First-principles data

With DFT (PBE), we obtain for Hf2CSi (space group R-3m) (+1% biaxial strain in the (0001) plane) an a-axis lattice constant of 3.329 angstrom, a unit cell dimension c of 19.74 angstrom, a density of 10.44 g cm⁻³, a mean nearest-neighbour (NN) spacing of 2.422 angstrom, a min. Si–1NN distance of 2.798 angstrom and a maximum first-shell bond length around silicon of 2.798 angstrom.
With DFT (PBEsol), we obtain for NiC3P4 (space group I-42m) (at 4 GPa) (remark: doubtful) a density of electronic states g(E) within roughly 0.2 eV on either side of the Fermi level of 0.047 states/eV per atom.